Computed values

formula & case & theory & substitution energy E_sub [eV] \\
\hline
beta-ZrBaP2O8 & Ge_P, 1 of 6 replaced & PBEsol & 5.3 \\